Computed values

Calculations on a P dopant on an O site (next to 1 Nb) in wolframite-type InNbO4 (1 out of 16) with r2SCAN meta-GGA yield a net spin magnetisation per cell of 1 Bohr magnetons and a largest local spin magnetic moment μ_spin of 0.476 Bohr magnetons.
With vdW-DF2, we obtain for a Fe dopant on a Ti site in LT-TiPtGe (1 out of 8) (remark: doubtful: it includes the strain energy of another functional's geometry) a ΔE_sub of 2.48 eV.